r2SCAN run on ordered Hf0.5Zr0.5O2 in I41md, No. 109 (remark: signs depend on the cell's orientation) finished: r13 (electronic contribution) = 0.00 pm/V, r51 (electronic contribution) = 0.00 pm/V, r33 (electronic contribution) = 0.01 pm/V
r2SCAN and r2SCAN+rVV10 run on CaMgPSbSr in Cmc21, No. 36 (remark: signs depend on the cell's orientation) finished: r33 (electronic contribution) = 0.53 pm/V, r42 (electronic contribution) = -0.52 pm/V, r51 (electronic contribution) = 0.47 pm/V, r13 (electronic contribution) = 0.48 pm/V, r23 (electronic contribution) = -0.55 pm/V
r2SCAN and r2SCAN+rVV10 run on Au2O10Se3 in Cmc21, No. 36 (remark: signs depend on the cell's orientation) finished: r33 (electronic contribution) = 0.42 pm/V, r13 (electronic contribution) = -0.71 pm/V, r23 (electronic contribution) = -0.35 pm/V, r42 (electronic contribution) = -0.56 pm/V, r51 (electronic contribution) = -0.88 pm/V
r2SCAN run on KO6SV in P212121, No. 19 (remark: signs depend on the cell's orientation) finished: r63 (electronic contribution) = 0.31 pm/V, r41 (electronic contribution) = 0.36 pm/V, r52 (electronic contribution) = 0.30 pm/V
r2SCAN run on O12S3TiZn in R3c, No. 161 (remark: signs depend on the cell's orientation) finished: r13 (electronic contribution) = -1.59 pm/V, r33 (electronic contribution) = 1.15 pm/V, r22 (electronic contribution) = -1.24 pm/V, r51 (electronic contribution) = -1.55 pm/V
r2SCAN and r2SCAN+rVV10 run on ordered W0.25Mo0.75Se2 in P-6m2, No. 187 (remark: signs depend on the cell's orientation) finished: r22 (electronic contribution) = 0.10 pm/V
r2SCAN run on Ba2F2Se2Zn in P-4m2, No. 115 (remark: signs depend on the cell's orientation) finished: r13 (electronic contribution) = -0.51 pm/V, r51 (electronic contribution) = -0.63 pm/V
r2SCAN run on BiTaO4 in Pnc2 (remark: signs depend on the cell's orientation) finished: r51 (electronic contribution) = 0.60 pm/V, r33 (electronic contribution) = 0.29 pm/V, r23 (electronic contribution) = 0.16 pm/V, r13 (electronic contribution) = 0.48 pm/V, r42 (electronic contribution) = 0.18 pm/V